KF·2H2O (Pmc21): calculated and measured properties

Density: measured: 1.671 g/cm³ (orthorhombic) | calculated: r2SCAN+rVV10 1.75 g/cm³; PBE 1.61 g/cm³
Formation energy: measured: -1159 kJ/mol for KF(H2O)2, or -1.502 eV/atom (formation enthalpy, orthorhombic, 298 K); -278.11 kcal/mol for KF(H2O)2, or -1.5075 eV/atom (formation enthalpy, 298 K); -1163 kJ/mol for KF(H2O)2, or -1.507 eV/atom (formation enthalpy); -277 kcal/mol for KF(H2O)2, or -1.501 eV/atom (formation enthalpy, 298 K) | calculated: r2SCAN+rVV10 -1.552 eV/atom; PBE -1.463 eV/atom